- CaZnMg2O4 [Pmm2]: rigid-ion Morse (force field) V/N 11 Å³/atom
- AgIn2BiI6 [R3]: HISS lowest ω_opt(Γ) (< 0 if imaginary) 23.36 cm-1
- Ca3Cd2Cu2As4 [P-3m1]: DFT-HSE06 theoretical electronic band gap 0.9 eV
- Sr4ZrPb3O12 [P-1]: DFT-PBEsol static k value 25
- BeMg2ZnTe4 [P-42m]: DFT-r2SCAN V/N 29 Å³/atom
- LaAuSi2 [R-3m]: DFT-r2SCAN ab-plane electron-phonon resistivity at 300 K 42.49 uOhm cm, phonon contribution to the c-axis resistivity at 300 K 55.97 uOhm cm, electron-phonon coupling parameter 0.247, electron MFP at 300 K 13.06 nm
- Sr2MnO2Cl2 [I4/mmm], +1.6% uniaxial strain along [001]: DFT-HSE06 V/N 19 Å³/atom
- BaLu2Se4 [Fd-3m]: DFT-PBEsol hole eff. mass (directional harmonic avg.) 0.733 m_e, c11 47.99 GPa, c12 50.18 GPa, c44 14.49 GPa
- In2AlP3 [C2221]: rSCAN (remark: doubtful: it includes the strain energy of another functional's geometry) ΔE_f -0.5 eV atom⁻¹
- Ba2As [I4/mmm]: DFT-HSE06 ΔE_f -1.0 eV atom⁻¹
- Ca2AuBi [Fm-3m]: PET-OMat-S (machine-learned potential) V/N 28 Å³/atom
- VMoAs2 [P-3m1]: DFT-HSE06 (remark: without LO-TO splitting) highest optical phonon frequency at Γ 325 cm-1